- Gd:HfO₂ in the antipolar Pbca phase, 6.25 cation% Gd, with compensating V_O on 1.56% of O sites, +2% biaxial strain relative to the polar phase's (001) plane, lowest-energy orientation for this phase, one Hf₃₀Gd₂O₆₃ SQS cell: r2SCAN+rVV10 V/N_cation 34.06 Å³, σ_∥ (mean in-plane stress, tensile positive) 6.9 GPa
- polar orthorhombic (Pca21) HfO2 with Al on 6.25% of the cation sites and Nb on 6.25% of the cation sites, (001) film at -2% biaxial strain, one quasi-random Hf28Al2Nb2O64 cell, lowest unconstrained path found for polarization reversal in 32 formula units: r2SCAN+rVV10 volume per cation at the transition state 31.88 Å³, calculated VBM–CBM gap (at the transition state) 3.6 eV
- wurtzite-type Al₀.₇₅Sc₀.₂₅N with calcium substituted on 8.33% and hafnium on 8.33% of the cation sites, σ = 0, Al₂₈Sc₁₂Hf₄Ca₄N₄₈ SQS (one configuration), lowest path found for P reversal of 48 f.u., no constraint on the path: r2SCAN+rVV10 volume per cation at the transition state 24.34 Å³, transition-state c/a ratio 1.480, calculated VBM–CBM gap (at the transition state) 2.6 eV
- polar orthorhombic (Pca21) Hf0.75Zr0.25O2 with Sc on 6.25% of the cation sites and compensating vacancies on 1.56% of the O sites, stress-free, one quasi-random Hf23Zr7Sc2O63 cell, uniform polarization reversal with oxygen crossing the cation planes, through Pbcm: r2SCAN+rVV10 volume per cation at the transition state 32.61 Å³, calculated VBM–CBM gap (at the transition state) 3.8 eV
- wurtzite GaN with 4.17% of the anions replaced by As, Ga₄₈N₄₆As₂ supercell, zero stress: r2SCAN+rVV10 V/N_cation 23.32 Å³, lattice parameter ratio c/a 1.628, mean u parameter 0.3768
- zinc blende GaN co-doped with 12.5% Sr and 12.5% Zr on the cation sites, zero external stress, random alloy modelled by one Ga₃₆Sr₆Zr₆N₄₈ SQS: r2SCAN+rVV10 V/N_cation 25.56 Å³
- Ca/Zr co-substituted GaN in the layered hexagonal phase, kept flat, with cation-site fractions of 8.33% and 8.33%, respectively, in-plane lattice fixed to that of wurtzite (0001) at -2% biaxial strain, one Ga₄₀Ca₄Zr₄N₄₈ special quasirandom structure: r2SCAN+rVV10 V/N_cation 24.19 Å³, lattice parameter ratio c/a 1.704, σ_∥ (mean in-plane stress, tensile positive) -19.6 GPa
- zincblende ZnO with 8.33% In and 4.17% charge-compensating vacancies on the cation sublattice, zero external stress, random alloy modelled by one Zn₄₂In₄O₄₈ SQS: r2SCAN+rVV10 V/N_cation 23.61 Å³